Calculated properties

## triclinic Nb9Mo2C9 (space group P-1, #2), (20-1) facet
DFT-r2SCAN results
surface energy: 1.8 J/m2